Simulation summary

| Crystal | Symmetry | Theory | Result |
|---|---|---|---|
| Sc3Au5 | P4/mmm | r2SCAN | Sc 3d orbital occupancy per atom 1.9; centre of gravity of the occupied Sc 3d states with respect to the Fermi energy -2.57 eV; Au 5d orbital occupancy per atom 9.6; centre of gravity of the occupied Au 5d states with respect to the Fermi energy -4.99 eV |
| C₁₈H₁₅Cl₆NO₅ | P1 | r2SCAN+rVV10 | C 2p orbital occupancy per atom 2.5; mean energy of the filled carbon 2p states measured from the valence band edge -5.74 eV; H 1s orbital occupancy per atom 0.6; mean energy of the filled hydrogen 1s states measured from the valence band edge -6.09 eV; O 2p orbital occupancy per atom 4.5; mean energy of the filled oxygen 2p states measured from the valence band edge -5.29 eV |
| Ca₅LaMg₄ | P4/mmm | r2SCAN | La 5d orbital occupancy per atom 2.6; centre of gravity of the occupied La 5d states with respect to the Fermi energy -0.73 eV; La 4f orbital occupancy per atom 0.1; centre of gravity of the occupied La 4f states with respect to the Fermi energy -0.39 eV |
| pseudobrookite Fe₂TiO₅ | - | r2SCAN+U | Fe 3d orbital occupancy per atom 5.6; mean energy of the filled iron 3d states measured from the valence band edge -5.59 eV; Ti 3d orbital occupancy per atom 1.9; mean energy of the filled titanium 3d states measured from the valence band edge -3.53 eV; O 2p orbital occupancy per atom 5.1; mean energy of the filled oxygen 2p states measured from the valence band edge -2.86 eV |